Calculations on Mo3WC4 (Cm) with optB86b-vdW (remark: doubtful: it includes the strain energy of another functional's geometry) yield an E_mix (ref. WC and MoC, both Cmcm) of -4.130 meV per atom.